Calculations on SiMe3F adsorbed on Ir(111), with a quarter layer of O in fcc hollows (2×2) (coverage 0.98 × 10¹⁴ cm⁻², molecular state) with r2SCAN+rVV10 yield a shortest bond from adsorbate F to surface Ir of 2.36 Å and a largest change in Si-F bond length on adsorption of 0.040 Å.